DFT results

With r2SCAN ΔSCF on r2SCAN+rVV10 geometries, we obtain for a C atom (in C8H25N4Zr; bonded to 3 H and N; one of 8 alike) of reacted Zr(NMe2)4 (turned into C8H25N4Zr (with H from the slab, on O)) on Si0.5Ge0.5(100) with Si–OH and Ge–H on every dimer, alternating sides along the dimer row (at a coverage of 0.82/nm²) (remark: not checked against measurements; one random arrangement of the alloy; other products may be lower) a ΔEB C 1s relative to Zr(NMe2)4 in the gas phase, C with 3 H and N neighbours, averaged over 8 atoms of -0.56 eV, an initial-state part of the C 1s shift (relative to C bonded to 3 H and N in gaseous Zr(NMe2)4, a mean over 8 such atoms) of 0.46 eV and a final-state contribution to the C 1s core-level binding-energy shift relative to C bonded to 3 H and N in gas-phase Zr(NMe2)4, averaged over 8 such atoms of -1.02 eV.

With HSE06 ΔSCF on r2SCAN+rVV10 geometries, we obtain for a C atom (in C2HF3O2; bonded to 2 O and C, and to N of the surface) of reacted CF3COOH (inserted into a surface Si-N bond) on a-Si2N2O carrying 1.7 NH2, 3.4 OH and 3.4 NH groups per square nanometre (at a coverage of 0.85/nm²) (remark: not checked against measurements; one small patch, and a learned potential made the glass; the surface is metastable, as it has a lower form; other products may be lower) a C 1s binding energy shift relative to C bonded to 2 O and C in gas-phase CF3COOH of -1.67 eV.

Calculations on a C atom (bonded to 3 H and C) of intact adsorbed EtOH on bare bixbyite In2O3(111) (coverage 0.56 per nm²) with HSE06 ΔSCF on r2SCAN+rVV10 geometries (remark: not checked against measurements) yield a core-level C 1s binding-energy shift relative to C bonded to 3 H and C in gaseous EtOH of -0.17 eV.

With r2SCAN ΔSCF on r2SCAN+rVV10 geometries, we obtain for a C atom (bonded to 3 H and N) of intact adsorbed MeNH2 on bare, unpassivated (0001) surface of the α polymorph of Al2O3 (at a coverage of 0.73/nm²) (remark: not checked against measurements) a core-level C 1s binding-energy shift (relative to C bonded to 3 H and N in gaseous MeNH2) of 0.44 eV, an initial-state part of the C 1s shift (relative to C bonded to 3 H and N in gaseous MeNH2) of 1.43 eV and a final-state (screening) part of the C 1s shift (relative to C bonded to 3 H and N in gaseous MeNH2) of -0.99 eV.

Calculations on a C atom (in C5H12AlO; bonded to 3 H and C, and to Ta of the surface) of reacted AlMe2(OiPr) (split into C5H12AlO (on Ta) and H (on Ta)) on bare Ta(110) (coverage 0.81 per nm²) with PBEsol ΔSCF on r2SCAN+rVV10 geometries (remark: not checked against measurements; other products may be lower) yield a core-level C 1s binding-energy shift (relative to C bonded to 3 H and C in gaseous AlMe2(OiPr), after adding the adsorbate-free surface's work function) of -0.75 eV.

With PBEsol ΔSCF on r2SCAN+rVV10 geometries, we obtain for a C atom (bonded to H and 2 C; one of 3 alike) of intact adsorbed pyridine on amorphous HfO2 with 6.7 OH per nm² (coverage 0.84 per nm²) (remark: not checked against measurements; one small patch, and a learned potential made the glass) a shift in C 1s binding energy relative to C with H and 2 C neighbours in gas-phase pyridine, averaged over 3 such atoms of -0.94 eV.

With r2SCAN ΔSCF on r2SCAN+rVV10 geometries, we obtain for a C atom (in C3H11HfO3Si; bonded to 3 H and Si; one of 3 alike) of the adsorbed product of the step Hf-O-H* + SiMe3(NMe2) → Hf-O-SiMe3* + HNMe2 (earlier: HfCl4 binds at O-H and loses Cl as HCl, then H2O replaces the grafted group's Cl with OH, releasing HCl (three times)) on hydroxylated α-cristobalite SiO2(101) (single silanols, 4.9 OH/nm²) (at a coverage of 0.61/nm²) (remark: not checked against measurements; the product may have lower forms) a ΔBE(C 1s) vs. C bonded to 3 H and 1 Si in Me3SiNMe2(g) of 0.00 eV.

With HSE06 ΔSCF, we obtain for a C atom (bonded to 1 C at 1.64 Å and 3 Si at 1.90 to 1.92 Å; 3.2 Å from the defect's centre; 1.3 Å into the 4H-SiC from the interface at the Si face (0001) of 4H-SiC) at a regular C-C bond with added 2 H (charge +2; 0.1 Å into the 4H-SiC from the interface at the Si face (0001) of 4H-SiC) in a stack of 4H-SiC/SiO2 heterostructure formed on the polar faces (model no. 4) (remark: atoms' shifts narrowly missed their lab check; one small model of the interface; a bond of the stack has broken; the named bond stays whole, and another breaks) a C 1s core-level shift relative to the mean binding energy inside defect-free 4H-SiC of 1.44 eV.